{"formula": "CaO", "sg": "P6_3/mmc, No. 194", "case": "600 K", "xc": "r2SCAN meta-GGA", "κ_lat [W m-1 K-1]": 19, "κ_lat without phonon-isotope scattering [W m-1 K-1]": 19, "phonon thermal conductivity κph in grains of size 100 nm [W m-1 K-1]": 13, "lattice thermal diffusivity [mm²/s]": 8.0, "CV [MJ/(m³ K)]": 2.41, "heat-capacity-weighted anharmonic phonon linewidth as a percentage of frequency": 2.8}
{"formula": "P-WCu2S4", "case": "300 K", "xc": "r²SCAN+rVV10", "lattice thermal conductivity along the a axis [W m-1 K-1]": 10, "κ_lat (b axis) [W m-1 K-1]": 10, "κL along c [W m-1 K-1]": 1.7}
{"formula": "Al4SbAs3", "sg": "P-43m, No. 215", "case": "600 K", "xc": "r²SCAN+rVV10", "κ_lat [W m-1 K-1]": 22, "κ_lat without phonon-isotope scattering [W m-1 K-1]": 22, "phonon thermal conductivity κph in grains of size 100 nm [W m-1 K-1]": 9.6, "lattice thermal diffusivity [mm²/s]": 13, "CV [MJ/(m³ K)]": 1.66, "heat-capacity-weighted anharmonic phonon linewidth as a percentage of frequency": 0.71}
{"formula": "TiNiCa3O6", "sg": "R-3c, No. 167", "case": "300 K", "xc": "r²SCAN+U", "lattice thermal conductivity along the a axis [W m-1 K-1]": 2.1, "κ_lat (b axis) [W m-1 K-1]": 2.1, "κL along c [W m-1 K-1]": 3.3}
{"formula": "Mn2TiO4", "sg": "P4322", "case": "at 300 K", "xc": "r²SCAN+U", "κ_lat [W m-1 K-1]": 7.1, "κ_lat without phonon-isotope scattering [W m-1 K-1]": 7.1, "phonon thermal conductivity κph in grains of size 100 nm [W m-1 K-1]": 3.8, "lattice thermal diffusivity [mm²/s]": 2.5, "CV [MJ/(m³ K)]": 2.81, "heat-capacity-weighted anharmonic phonon linewidth as a percentage of frequency": 3.1}
{"formula": "FeMnNiS3", "sg": "P2_1/m, No. 11", "case": "300 K", "xc": "r²SCAN+rVV10", "remark": "metallic, and in good metals electrons carry most of the heat; the lattice part leaves out scattering by electrons, so may be too high", "κ_lat [W m-1 K-1]": 3.4, "κ_lat without phonon-isotope scattering [W m-1 K-1]": 3.4, "phonon thermal conductivity κph in grains of size 100 nm [W m-1 K-1]": 2.3, "lattice thermal diffusivity [mm²/s]": 1.6, "CV [MJ/(m³ K)]": 2.17, "heat-capacity-weighted anharmonic phonon linewidth as a percentage of frequency": 3.4}
{"formula": "AlCo5O8", "sg": "R-3m, No. 166", "case": "600 K", "xc": "r²SCAN+U", "lattice thermal conductivity along the a axis [W m-1 K-1]": 22, "κ_lat (b axis) [W m-1 K-1]": 22, "κL along c [W m-1 K-1]": 21}
{"formula": "CaGe2NbO7", "sg": "C2", "case": "at 300 K", "xc": "r2SCAN meta-GGA", "κ_lat [W m-1 K-1]": 1.9, "κ_lat without phonon-isotope scattering [W m-1 K-1]": 1.9, "phonon thermal conductivity κph in grains of size 100 nm [W m-1 K-1]": 1.7, "lattice thermal diffusivity [mm²/s]": 0.80, "CV [MJ/(m³ K)]": 2.35, "heat-capacity-weighted anharmonic phonon linewidth as a percentage of frequency": 6.0}
{"formula": "PbFCl-type SrBrF", "case": "300 K", "xc": "r2SCAN meta-GGA", "lattice thermal conductivity along the a axis [W m-1 K-1]": 3.5, "κ_lat (b axis) [W m-1 K-1]": 3.5, "κL along c [W m-1 K-1]": 1.8}
{"formula": "AuAgSe4", "sg": "P2/c, No. 13", "case": "300 K", "xc": "r2SCAN meta-GGA", "κ_lat [W m-1 K-1]": 1.4, "κ_lat without phonon-isotope scattering [W m-1 K-1]": 1.4, "phonon thermal conductivity κph in grains of size 100 nm [W m-1 K-1]": 0.97, "lattice thermal diffusivity [mm²/s]": 0.85, "CV [MJ/(m³ K)]": 1.66, "heat-capacity-weighted anharmonic phonon linewidth as a percentage of frequency": 3.1}
{"formula": "Nb3Si", "sg": "I-4", "case": "at 300 K", "xc": "r2SCAN meta-GGA", "remark": "metallic, and in good metals electrons carry most of the heat; the lattice part leaves out scattering by electrons, so may be too high", "lattice thermal conductivity along the a axis [W m-1 K-1]": 5.7, "κ_lat (b axis) [W m-1 K-1]": 5.7, "κL along c [W m-1 K-1]": 8.9}
{"formula": "CaSrBa2Se4", "sg": "P2/m, No. 10", "case": "300 K", "xc": "r²SCAN+rVV10", "κ_lat [W m-1 K-1]": 4.7, "κ_lat without phonon-isotope scattering [W m-1 K-1]": 4.8, "phonon thermal conductivity κph in grains of size 100 nm [W m-1 K-1]": 3.0, "lattice thermal diffusivity [mm²/s]": 3.8, "CV [MJ/(m³ K)]": 1.26, "heat-capacity-weighted anharmonic phonon linewidth as a percentage of frequency": 1.1}